Computed values

Compound  Space group  Theory  Remark  Result
strontium zinc rhodium oxide (Sr₂ZnRhO₆)  #14  DFT-r2SCAN  -  C11 221 GPa; C12 99.1 GPa; C13 130 GPa; C22 217 GPa; C23 100 GPa; C33 204 GPa
BaSrMnCu₂As₂O₂  #107  DFT-r2SCAN  -  C11 162 GPa; C12 57.3 GPa; C13 55.6 GPa; C33 95.9 GPa; C44 59.4 GPa; C66 66.0 GPa
lanthanum ruthenium iridium boride (La₂Ru₂Ir₃B₄)  #69  DFT-r2SCAN  -  C11 391 GPa; C12 121 GPa; C13 119 GPa; C22 309 GPa; C23 157 GPa; C33 358 GPa
K₃CaHP₂O₈  #12  DFT-r2SCAN  -  C11 117 GPa; C12 32.9 GPa; C13 37.5 GPa; C22 120 GPa; C23 23.7 GPa; C33 102 GPa
ScMgIr2  Fm-3m  DFT-r2SCAN  -  C11 257 GPa; C12 125 GPa; C44 93.3 GPa
Rb₄PtSi₂O₇  #2  DFT-r2SCAN  -  C44 27.0 GPa; C55 18.2 GPa; C66 16.1 GPa; C14 -3.4 GPa; C15 3.7 GPa; C16 2.0 GPa
Ba2Mg3Zn2  C2/m  DFT-r2SCAN  -  C46 1.8 GPa
BiAsSe₃  #11  r²SCAN+rVV10  elastically unstable  C46 -2.0 GPa